{"formula": "2H-molybdenum ditelluride", "sg": "P63/mmc, #194", "case": "atomically thin sheet, 2 layers", "xc": "LDA", "ionization potential [eV]": 5.1, "lab value": "MoTe2 (P63/mmc): ionisation energy 4.9 eV ((0001) face, photoemission)"}
{"formula": "tetragonal VNbO4", "sg": "I-4m2, #119", "xc": "RPBE", "net magnetic moment [μB per atom]": 0.3}
{"formula": "wurtzite magnesium oxide", "sg": "P63mc, #186", "case": "(11-20) face, 5.0 Å film", "xc": "r2SCAN", "ionization potential [eV]": 5.6, "lab value": "MgO (Fm-3m): ionisation energy 9.1 eV (UPS)"}
{"formula": "ferrite (iron)", "case": "(001) face, 9.9 Å film", "xc": "r2SCAN+rVV10", "net magnetic moment [μB per atom]": 2.8}
{"formula": "tetragonal Mn2FeNi", "sg": "P4mm, #99", "case": "(110) face, 3.5 Å film", "xc": "PBEsol", "mean distance to the nearest neighbour [Å]": 2.408, "distance between the film's outermost nuclei [Å]": 2.052, "shortest distance between two atoms [Å]": 2.371}
{"formula": "triclinic CuNiZn2S8", "sg": "P-1, #2", "xc": "PET-OMat-S (machine-learned potential)", "transverse speed of sound in a polycrystal [km/s]": 2.844, "elastic Debye temperature [K]": 369.3}
{"formula": "CdMnTe2", "sg": "P3m1", "xc": "MACE-MPA-0 (machine-learned potential)", "remark": "not the ground state", "bulk modulus [GPa]": 39, "lab value": "Cd0.5Mn0.5Te (alloy, zincblende, F-43m): bulk modulus 40 GPa (ultrasonic)"}
{"formula": "monoclinic In8TeSeS6", "sg": "Cm, #8", "xc": "RPBE+D3", "remark": "doubtful: it includes the strain energy of another functional's geometry", "energy of mixing from In4SeS3 and In4TeS3 in the Pm structure [meV/atom]": 3.337}
{"formula": "orthorhombic FeCo2Pt", "sg": "Pmmm, #47", "case": "neutral cobalt vacancy defect, 32-atom cell", "xc": "PBEsol", "mean outward shift of the defect site's first shell of neighbours [Å]": -0.021, "largest shift of a host atom [Å]": 0.101}
{"formula": "vanadium dioxide(R)", "case": "(001) face, 5.7 Å film", "xc": "PBE", "density of states within about 0.2 eV of the Fermi level [states/eV per atom]": 0.494, "spin polarisation near the Fermi level [%]": 99.20, "largest spin moment on one atom [μB]": 1.120}
{"formula": "Sn2SiS4", "sg": "P21/c", "xc": "SevenNet-l3i5 (machine-learned potential)", "remark": "doubtful: it includes the strain energy of another functional's geometry", "formation energy [eV per atom]": -0.5}
{"formula": "hexagonal tin carbide", "sg": "P63mc, #186", "case": "(10-10) face, 6.2 Å film, hydrogen-capped", "xc": "vdW-DF-C09", "remark": "doubtful: it includes the strain energy of another functional's geometry", "surface energy relative to the bulk and H2 molecules [J/m²]": -0.048}
{"formula": "monoclinic CrNbS2Se2", "sg": "P2/m, #10", "case": "atomically thin sheet, 2 layers", "xc": "rev-vdW-DF2", "work function [eV]": 5.5}
{"formula": "rock-salt tantalum carbide", "sg": "Fm-3m, #225", "case": "(001) face, 9.0 Å film", "xc": "WC", "density of states within about 0.2 eV of the Fermi level [states/eV per atom]": 0.320}
{"formula": "hexagonal ordered Hf0.5Zr0.5", "sg": "P-6m2, #187", "case": "(11-20) face, 7.9 Å film", "xc": "r2SCAN", "remark": "doubtful", "density of states within about 0.2 eV of the Fermi level [states/eV per atom]": 0.692}
{"formula": "Al7PAs6", "sg": "R3m", "case": "neutral P-on-As antisite (site 3 of 6), 56-atom cell", "xc": "PBE0", "computed widest gap near the Fermi level [eV]": 2.638, "computed gap between filled and empty levels [eV]": 2.638}
{"formula": "tetragonal silicon nitride", "sg": "I41/amd, #141", "case": "substitutional cerium impurity at the silicon site (6-fold site), 1 in 12", "xc": "r2SCAN", "lattice constant a [Å]": 5.632, "lattice constant c [Å]": 7.889, "mean distance from the doped site to its 6 nearest neighbours [Å]": 2.192, "change in volume per atom [%]": 8.276}
{"formula": "monoclinic ordered Si2.5Ge0.5N4", "sg": "Pm, #6", "case": "neutral interstitial fluorine, 28-atom cell", "xc": "r2SCAN", "remark": "doubtful: the moment doesn't fit the electron count, so bands are partly filled on this k-mesh", "computed widest gap near the Fermi level [eV]": 4.372, "computed gap between filled and empty levels [eV]": 0.000}
{"formula": "rhombohedral PtAgCu3", "sg": "R3m, #160", "case": "(11-20) face, 5.5 Å film", "xc": "AM05", "density of states within about 0.2 eV of the Fermi level [states/eV per atom]": 0.380}
{"formula": "TaNbWC3", "sg": "Imm2", "case": "(010) surface, 8.9 Å film", "xc": "RPBE", "computed band gap [eV]": 0.0}
{"formula": "GeO2", "sg": "C2/m", "case": "(001) surface, 19.2 Å film", "xc": "PBE", "ionization potential [eV]": 7.4}
{"formula": "monoclinic HgZnS2O8", "sg": "Pm, #6", "xc": "PW91", "volume [Å³ per atom]": 12}
{"formula": "ε-iron monosilicide", "case": "(001) face, 6.6 Å film", "xc": "r2SCAN", "work function [eV]": 4.4}
{"formula": "tetragonal Hf4TaC5", "sg": "I4/m, #87", "case": "neutral tantalum antisite on the hafnium site, 30-atom cell, from the pure elements", "xc": "PBEsol", "formation energy [eV]": 0.6}